Simulation summary

HSE06 predicts that delafossite PrCuO2 has a density of 5.55 g/cm³ and an energy above competing phases of -24 meV/atom.

r2SCAN gives the (0001) face of LiBC (lithium borocarbide) [P63/mmc, no. 194] (remark: may be polar) a surface energy of 2.1 J/m2.

r2SCAN+rVV10 predicts that γ-TiCu [P4/nmm] has a density of 6.62 g/cm³, an energy above competing phases of -10 meV/atom, a cohesive energy of 4.67 eV/atom and a states at Fermi level of 0.58 per eV per atom. As measured, TiCu (amorphous) has a density of 6.25 g/cm³.

HSE06 gives PtCrSbO6 [P42nm, no. 102] a computed least direct gap of 3.00 eV, a density of 8.01 g/cm³ and an energy above competing phases of -17 meV/atom.

r2SCAN gives Y2Au3Al5 [Ibam, no. 72] an elongation of the equilibrium shape of 1.03, a flatness of the equilibrium shape of 1.04, a share of the equilibrium shape on its main form of face of 30 %, a mean surface energy of the equilibrium shape of 1.308 J/m², a formation energy of a 5 nm particle of -0.532 eV per atom and a sphericity of the equilibrium shape of 0.95.

r2SCAN+rVV10 predicts that a neutral Cd vacancy in MgHg2Cd2Te5 [I-4m2, no. 119] has a change of the net moment by a vacancy of 0.00 μB.

r2SCAN predicts that Cu16NiGa15Se24S8 [P1] has a bulk modulus of 74 GPa.

derived from a search for surface states (r2SCAN) gives Ga4Al2O9 [P-3c1, no. 165] a share of the crystal's semilocal gap that the face keeps of 94 %.